With GLLB-SC, we obtain for Al₂GaP₃ (I4̄m2) a calculated electronic band gap of 2.7 eV.
With PBEsol0, we obtain for AlCdSbSe (R3m) ((0001)-plane biaxial strain: -3.6%) a calculated electronic band gap of 1.6 eV.
With HSE12, we obtain for BeHg₃Te₄ (I4̄2m) a calculated electronic band gap of 1.0 eV.
With HSEsol, we obtain for BiSSbTe₂ (Cm) a calculated electronic band gap of 0.7 eV.
With DFT (r2SCAN), we obtain for AlGaIn₂S₄ (I4̄2m) a calculated electronic band gap of 0.2 eV.
With hybrid DFT (HSE06), we obtain for BaLa₂Pt₈Sr (Immm) (at the lattice parameters of BaSrLa₂Au₈) a calculated electronic band gap of 0.0 eV.
With HISS, we obtain for NSi₂Y₄ (I4/mmm) a calculated electronic band gap of 0.0 eV.
With hybrid DFT (HSE06), we obtain for Zr4AuAg (P4/mmm) a calculated electronic band gap of 0.0 eV.
Calculations on B2PSb (R3m) (+4.5% biaxial strain in the (0001) plane, other dimensions held) with DFT (LDA) yield a calculated electronic band gap of 0.6 eV.
With r2SCAN0, we obtain for AlInPSb (Pmm2) ((001)-plane biaxial strain: -2%) a calculated electronic band gap of 1.7 eV.
Calculations on NbPdGe (P-62m) with hybrid DFT (HSE06) yield a calculated electronic band gap of 0.0 eV.
Calculations on CdNa₂Pb (F4̄3m) with DFT (LDA) yield a calculated electronic band gap of 0.0 eV.